Within PBE, the neutral V_W defect (site 3 of 3) in TiW2 in Cmmm, #65 (36-atom cell) is found to have an average outward displacement of the defect's nearest neighbors of -0.069 Å and a largest host-atom relaxation distance of 0.102 Å. The neutral V_O defect in MgCaO2 in R-3m, #166 (28-atom cell) was studied in PBEsol, where its average outward displacement of the defect's nearest neighbors equals 0.035 Å and its largest host-atom relaxation distance equals 0.036 Å. A neutral Zr-on-Hf antisite in HfZrC2 in P4/nmm (32-atom cell) was studied in PBEsol, where its average outward displacement of the defect's nearest neighbors equals 0.013 Å and its largest host-atom relaxation distance equals 0.015 Å. A neutral La vacancy in LaSbTe in P4/nmm (24-atom cell) was studied in PBEsol, where its average outward displacement of the defect's nearest neighbors equals -0.021 Å and its largest host-atom relaxation distance equals 0.112 Å. Within r2SCAN+D3(BJ), the neutral W_Ta defect in TaWS3Se in P3m1, #156 (24-atom cell) is found to have an average outward displacement of the defect's nearest neighbors of -0.030 Å and a largest host-atom relaxation distance of 0.049 Å. A neutral Li vacancy in NaLiO in P63/mmc (24-atom cell) was studied in PBE, where its average outward displacement of the defect's nearest neighbors equals 0.133 Å and its largest host-atom relaxation distance equals 0.164 Å. Within PBE+D3(BJ), a neutral Se-on-S antisite (site 1 of 3) in NbWS3Se in P3m1 (24-atom cell) is found to have an average outward displacement of the defect's nearest neighbors of 0.025 Å and a largest host-atom relaxation distance of 0.025 Å. Within PBEsol, a neutral Ni-on-Fe antisite in FeNiP in P-62m (27-atom cell) is found to have an average outward displacement of the defect's nearest neighbors of -0.001 Å and a largest host-atom relaxation distance of 0.058 Å.